Calculated properties

With rev-vdW-DF2//r²SCAN+rVV10, we obtain for the etch step (*O)2SiF2 + HCOOH(g) → (*O)SiF2(OCHO) + *OH (HCOOH breaking the Si-O back bond; once the site has reacted with 1 HF) on low-cristobalite SiO2(101) carrying 4.9 single silanol (≡Si–OH) sites per nm² (lateral cell size: 1.63 nm²) (remark: not checked against measurements) an adsorption energy before reaction (negative if bound) of -0.62 eV, a reaction energy (from the separated reactants to the product) of 0.09 eV and a reaction energy (from the separated reactants to the product, at the best site found) of -0.04 eV.
With r²SCAN+rVV10, we obtain for the etch step (*Si)2SiBr2 + HBr(g) → (*Si)SiBr3 + *SiH (HBr breaking the Si-Si back bond; once the site has reacted with 1 HBr) on Si(100)-(2×1), with one H on each dimer atom (1.18 nm² cell) (remark: not checked against measurements) an adsorption energy before reaction (negative if bound) of -0.17 eV and a reaction energy (from the separated reactants to the product) of -0.58 eV.
With rev-vdW-DF2//r²SCAN+rVV10, we obtain for the reaction N-H* + SiMe2(NMe2)2 → N-SiMe2(NMe2)* + HNMe2 (first ligand exchange) on β-Si3N4(0001) surface with 6.0 NH2/nm² and 6.0 NH/nm² (1.50 nm² simulation cell) (remark: not checked against measurements) an adsorption energy before reaction (negative if bound) of -0.53 eV, a reaction energy (from the separated reactants to the separated products) of -0.30 eV, a reaction energy (from the separated reactants to the separated products, at the best site found) of -0.37 eV, a reaction energy (from the separated reactants to the adsorbed products, before desorption) of -0.60 eV and a desorption energy of the gaseous product of 0.30 eV.
With HSE06-D3(BJ)//r²SCAN+rVV10 with a ωB97M-V cluster correction, we obtain for the etch step (*Ge)2(*GeH)GeH + HBr(g) → (*Ge)2(*GeH)GeBr + H2(g) (HBr replacing H) on H-terminated Ge(100)-(2×1) (one H per dimer atom) (lateral cell size: 1.28 nm²) (remark: not checked against measurements) an adsorption energy before reaction (negative if bound) of -0.23 eV, a reaction energy (from the separated reactants to the separated products) of -0.85 eV, a reaction energy (from the separated reactants to the adsorbed products, before desorption) of -0.92 eV and a desorption energy of the gaseous product of 0.07 eV.
Calculations on the reaction GeCl2(g) → GeCl2* (addition to dangling bonds; the Ge atom bridges the two sites) at the two atoms of one dimer (bare Ge and bare Ge) on otherwise Cl-covered Si(001)-2×1 (2.36 nm² cell) with RPBE//r²SCAN+rVV10 (remark: not checked against measurements; one of the step's bonds has already formed) yield an adsorption energy before reaction (negative if bound) of 0.02 eV.